Calculations on adsorbed SiCl2I2 on Co/Si-terminated CoSi2(110) with rev-vdW-DF2 yield a ΔE_ZPE upon adsorption of 0.01 eV, a total net Bader charge summed over the adsorbate atoms of 0.09 e, a work-function difference between the surface with and without the adsorbate, one adsorbate per 1.21 nm² of -0.57 eV and a highest adsorbate normal-mode frequency (harmonic approximation) of 565 1/cm. Calculations on C2H2 adsorbed on θ-CuAl2(101) (Al/Cu-terminated) with rev-vdW-DF2 yield a ΔE_ZPE upon adsorption of 0.09 eV, a total net Bader charge summed over the adsorbate atoms of -1.45 e, a work-function difference between the surface with and without the adsorbate, one adsorbate per 1.41 nm² of -0.10 eV and a highest adsorbate normal-mode frequency (harmonic approximation) of 2972 1/cm. With rev-vdW-DF2, we obtain for cyclo-CH(CH3)CH2CH2CH2CH2_ads at the Ir(100) surface a ΔE_ZPE upon adsorption of -0.1 eV, a total net Bader charge summed over the adsorbate atoms of 0.10 e, a work-function difference between the surface with and without the adsorbate, one adsorbate per 1.19 nm² of -0.79 eV and a highest adsorbate normal-mode frequency (harmonic approximation) of 2999 1/cm. With rev-vdW-DF2, we obtain for ZrBr3 adsorbed on Al-terminated D023-ZrAl3(110) a ΔE_ZPE upon adsorption of 0.02 eV, a total net Bader charge summed over the adsorbate atoms of -0.71 e, a work-function difference between the surface with and without the adsorbate, one adsorbate per 1.47 nm² of 0.17 eV and a highest adsorbate normal-mode frequency (harmonic approximation) of 239 1/cm. With rev-vdW-DF2, we obtain for SiF3N(CH3)2 on the Ni/Si-terminated NiSi(010) surface (b < a < c setting) a ΔE_ZPE upon adsorption of 0.02 eV, a total net Bader charge summed over the adsorbate atoms of -0.08 e, a work-function difference between the surface with and without the adsorbate, one adsorbate per 1.16 nm² of -0.78 eV and a highest adsorbate normal-mode frequency (harmonic approximation) of 3018 1/cm. With rev-vdW-DF2, we obtain for surface-bound Al(N(CH3)2)2F on Ni2Al3(10-11) with aluminum termination a ΔE_ZPE upon adsorption of 0.05 eV, a work-function difference between the surface with and without the adsorbate, one adsorbate per 1.21 nm² of -0.12 eV and a highest adsorbate normal-mode frequency (harmonic approximation) of 3012 1/cm. With rev-vdW-DF2, we obtain for Al(C2H5)Cl2 on the (001) face of Al/Cu-terminated η2-CuAl in the b < c < a setting a ΔE_ZPE upon adsorption of 0.01 eV, a total net Bader charge summed over the adsorbate atoms of -0.39 e, a work-function difference between the surface with and without the adsorbate, one adsorbate per 1.23 nm² of 0.11 eV and a highest adsorbate normal-mode frequency (harmonic approximation) of 2979 1/cm. With rev-vdW-DF2, we obtain for BF3* on Pt(111) a ΔE_ZPE upon adsorption of 0.01 eV, a total net Bader charge summed over the adsorbate atoms of -0.04 e, a work-function difference between the surface with and without the adsorbate, one adsorbate per 1.29 nm² of -0.04 eV and a highest adsorbate normal-mode frequency (harmonic approximation) of 1390 1/cm. Calculations on adsorbed CH3CH(CH3)CH(CH3)CH3 on Al/Ru-terminated RuAl(110) with rev-vdW-DF2 yield a ΔE_ZPE upon adsorption of -0.05 eV, a total net Bader charge summed over the adsorbate atoms of -0.01 e, a work-function difference between the surface with and without the adsorbate, one adsorbate per 1.01 nm² of -0.62 eV and a highest adsorbate normal-mode frequency (harmonic approximation) of 3022 1/cm. With rev-vdW-DF2, we obtain for CH3CH(CH3)NCHCH3 on Al-terminated NiAl(100) a ΔE_ZPE upon adsorption of 0.02 eV, a total net Bader charge summed over the adsorbate atoms of -1.61 e, a work-function difference between the surface with and without the adsorbate, one adsorbate per 1.0 nm² of -0.59 eV and a highest adsorbate normal-mode frequency (harmonic approximation) of 3028 1/cm.